Within r²SCAN, an In atom (bonded to 6 O; 3.60 Å from the defect) at an O vacancy (charge 0; the missing O was bonded to 3 In and 1 Ga; nearest metals In at 1.7 Å, In at 2.0 Å, Ga at 2.4 Å, In at 2.7 Å and In at 3.6 Å) in amorphous In-Ga oxide (In:Ga = 3:1) (remark: not checked against measurements; a learned potential made the glass; with the core hole its sign may differ) is found to have an initial-state In 1s binding-energy shift (relative to its element's mean in the defect-free film) of 0.09 eV and an initial-state In 1s binding-energy shift (relative to the same atom without the defect) of 0.05 eV.
An In atom (bonded to 6 O; 3.21 Å from the defect) at interstitial H (charge -1; as a hydroxyl; nearest metals Ga at 2.4 Å, Ga at 2.5 Å, Ga at 2.8 Å, In at 2.9 Å and In at 3.2 Å) in amorphous In-Ga-O with In:Ga = 1:2 was studied in r²SCAN (remark: not checked against measurements; a learned potential made the glass; metals trap two of the electrons, and in HSE06 such forms are almost never as stable as charge +1; includes a lasting rearrangement of the glass; without the cell's charged background, about 0.2 eV higher per unit of positive charge; with the core hole its sign may differ), where its initial-state In 1s binding-energy shift (relative to its element's mean in the defect-free film) equals -0.25 eV and its initial-state In 1s binding-energy shift (relative to the same atom without the defect) equals -0.07 eV.
Within r²SCAN, an In atom (with a share of the trapped electrons; neighbours O at 2.09, 2.11 and 2.14 Å; nearest metal In at 2.76 Å; 1.99 Å from the defect) at an O vacancy with one H 3.4 Å away (charge -1; as H on metal; the missing O was bonded to 3 In and 1 Ga; the metals nearest to the vacant site are In at 1.5 Å, In at 2.0 Å, Ga at 2.2 Å, In at 3.3 Å and Ga at 3.6 Å) in amorphous In-Ga-O with In:Ga = 1:1 (remark: not checked against measurements; a learned potential made the glass; metals trap two of the electrons, and in HSE06 such forms are almost never as stable as charge +1; without the cell's charged background, about 0.2 eV higher per unit of positive charge; with the core hole its sign may differ) is found to have an initial-state In 1s binding-energy shift (relative to its element's mean in the defect-free film) of 0.22 eV and an initial-state In 1s binding-energy shift (relative to the same atom without the defect) of 0.24 eV.
Within r²SCAN, an In atom (bonded to 5 O; 3.22 Å from the defect) at interstitial H (charge -1; as a hydroxyl; nearest metals In at 2.8 Å, In at 2.8 Å, In at 3.0 Å, In at 3.0 Å and In at 3.2 Å) in amorphous In-Ga-O with In:Ga = 2:1 (remark: not checked against measurements; a learned potential made the glass; metals trap two of the electrons, and in HSE06 such forms are almost never as stable as charge +1; includes a lasting rearrangement of the glass; without the cell's charged background, about 0.2 eV higher per unit of positive charge; with the core hole its sign may differ) is found to have an initial-state In 1s binding-energy shift (relative to its element's mean in the defect-free film) of 0.10 eV and an initial-state In 1s binding-energy shift (relative to the same atom without the defect) of 0.07 eV.